Calculated properties

Task: estimate the r2SCAN+rVV10 result for a-HfZrAlSiOxNy (Hf:Zr:Al:Si = 68:17:10:5, O:N = 50:50) (remark: a learned potential made the glass).
Answer: density ρ 8.454 g/cc, elastic modulus 162 GPa, cation coordination number (mean) 5.66, mean bond length ⟨d⟩ 2.106 Å and formation energy relative to the pure elements -2.60 eV per atom

Q: What does r²SCAN give for a-Zr0.64Ti0.08Nb0.06Te0.22O2.03 (remark: a learned potential made the glass)?
A: The static relative permittivity εr is 20.5.